First-principles data

orthorhombic TlCuHfS3 (Cmcm) by DFT-HSE06 -> computed electronic band gap 1.8 eV
monoclinic C4H10N4O2 (C2/c) by r²SCAN+rVV10 -> computed electronic band gap 3.2 eV
orthorhombic Na2BaNb2O7 (Imm2) by DFT-HSE06 -> computed electronic band gap 3.9 eV
monoclinic Mn(NH3)2F2 (C2/m) by DFT-HSE06 -> computed electronic band gap 4.4 eV
triclinic SrCa7Mn7CrO21 (P1) by DFT-HSE06 -> computed electronic band gap 0.0 eV
monoclinic Bi5O7F (C2/m) by r²SCAN+rVV10 -> computed electronic band gap 2.6 eV
rhombohedral CsMgAsO4 (R-3) by DFT-HSE06 -> computed electronic band gap 5.6 eV
tetragonal Ca2Ni3PtP4 (P-4m2) by DFT-r2SCAN -> computed electronic band gap 0.0 eV
trigonal CaScInCl6 (P-31c) by DFT-HSE06 -> computed electronic band gap 3.5 eV
orthorhombic Ba5Ta2O10 (Cmc21) by DFT-HSE06 -> computed electronic band gap 4.4 eV
Cs2SrEuSb2 (P-4m2) by DFT-HSE06 -> computed electronic band gap 1.9 eV
monoclinic Fr2RaNb2O7 (C2/m) by DFT-HSE06 -> computed electronic band gap 3.8 eV
orthorhombic BaCoP (Cmce) by DFT-HSE06 -> computed electronic band gap 0.0 eV
monoclinic In2AlCrS6 (C2/c) by DFT-r2SCAN -> computed electronic band gap 1.5 eV
triclinic C16H10CdCl2N10S2 (P-1) by DFT-HSE06 -> computed electronic band gap 3.7 eV
triclinic MgFe(CO3)2 (P-1) by DFT-HSE06 -> computed electronic band gap 4.0 eV
tetragonal ScPtGa5 (P4/mmm) by DFT-r2SCAN -> computed electronic band gap 0.0 eV
orthorhombic Ni5Ga3Ge2 (Cmcm) by DFT-r2SCAN -> computed electronic band gap 0.0 eV
tetragonal CaVRh2 (P4/mmm) by DFT-r2SCAN -> computed electronic band gap 0.0 eV
Zn3SnSb3 (R-3) by DFT-HSE06 -> computed electronic band gap 0.0 eV
monoclinic AuSCl5 (P21/c) by DFT-HSE06 -> computed electronic band gap 2.9 eV
triclinic C18H20CdN6O8 (P-1) by DFT-HSE06 -> computed electronic band gap 4.0 eV
orthorhombic V2MoO8 (Cmm2) by GW (G0W0@r²SCAN) -> computed electronic band gap 2.2 eV
monoclinic zinc acetate dihydrate (C4H10O6Zn) (C2/c) by DFT-HSE06 -> computed electronic band gap 7.0 eV
orthorhombic K3TlP2O7 (C2221) by DFT-r2SCAN -> computed electronic band gap 4.6 eV
ZnCl2 (P42/nmc) by DFT-HSE06 -> computed electronic band gap 5.4 eV
orthorhombic ordered K3OBr0.5Cl0.5 (Cmmm) by DFT-HSE06 -> computed electronic band gap 2.3 eV
monoclinic Ni6PtCu2 (C2/m) by DFT-r2SCAN -> computed electronic band gap 0.0 eV
Co3Ir (I4/mmm) by DFT-HSE06 -> computed electronic band gap 0.0 eV
HfZrInC (P-6m2) by DFT-r2SCAN -> computed electronic band gap 0.0 eV
rhombohedral CdIrF6 (R-3) by DFT-r2SCAN -> computed electronic band gap 0.5 eV
trigonal Cs3Na2LaBr9 (P-3m1) by DFT-HSE06 -> computed electronic band gap 0.0 eV